DFT results

1. Au2CuInSn4 intermetallic in P2/m: PBEsol near-Fermi-level density of states (DOS, window half-width ≈ 0.2 eV) 0.413 states/eV per atom
2. CoGeIrSi in Pmn21: LDA near-Fermi-level density of states (DOS, window half-width ≈ 0.2 eV) 0.603 states/eV per atom
3. LaNiGa2 in Cmmm: PBEsol near-Fermi-level density of states (DOS, window half-width ≈ 0.2 eV) 0.727 states/eV per atom
4. Nb2S3Se in Pm: LDA near-Fermi-level density of states (DOS, window half-width ≈ 0.2 eV) 0.828 states/eV per atom
5. L10-ordered GaMn: AM05 near-Fermi-level density of states (DOS, window half-width ≈ 0.2 eV) 0.505 states/eV per atom, mean Fermi velocity ⟨vF⟩ 4.923 10⁵ m/s, spin polarization near the Fermi level -30.99 %, max. atomic spin moment ms 2.530 μB
6. europium zinc silicide (EuZnSi) in Immm, +1.6% biaxial strain in the (100) plane, other dimensions held: PBEsol near-Fermi-level density of states (DOS, window half-width ≈ 0.2 eV) 1.780 states/eV per atom, spin polarization near the Fermi level 91.17 %, max. atomic spin moment ms 6.509 μB
7. SSeV in P3m1, -0.8% biaxial strain in the (0001) plane: LDA (remark: doubtful) near-Fermi-level density of states (DOS, window half-width ≈ 0.2 eV) 0.733 states/eV per atom, max. atomic spin moment ms 0.000 μB
8. CdCu in Amm2: PBEsol near-Fermi-level density of states (DOS, window half-width ≈ 0.2 eV) 0.321 states/eV per atom, mean Fermi velocity ⟨vF⟩ 12.21 10⁵ m/s
9. titanium nitride (TiN) in Fm-3m, on the lattice of HfN: PBEsol near-Fermi-level density of states (DOS, window half-width ≈ 0.2 eV) 0.540 states/eV per atom, mean Fermi velocity ⟨vF⟩ 5.832 10⁵ m/s, Voigt–Reuss–Hill shear modulus 106.6 GPa, VRH-averaged elastic modulus E 244.2 GPa, elastic stiffness coefficient c11 214.3 GPa, elastic stiffness coefficient c12 64.89 GPa; vs lab value: unstrained TiN (Fm-3m): shear modulus = 176.2 GPa, Young's modulus = 350 GPa; unstrained TiN (cubic, Fm-3m): C11 = 625 GPa, C12 = 165 GPa
10. CGeOSn in P3m1: r2SCAN (remark: doubtful) near-Fermi-level density of states (DOS, window half-width ≈ 0.2 eV) 0.057 states/eV per atom
11. ZrMoN2 in R-3m, +3% uniaxial strain along [1-100]: PBE near-Fermi-level density of states (DOS, window half-width ≈ 0.2 eV) 0.594 states/eV per atom, mean Fermi velocity ⟨vF⟩ 4.072 10⁵ m/s, E(ε) − E(0) 6.874 meV atom⁻¹, tension-positive uniaxial stress 5.800 GPa
12. WC-type NNb: LDA near-Fermi-level density of states (DOS, window half-width ≈ 0.2 eV) 0.121 states/eV per atom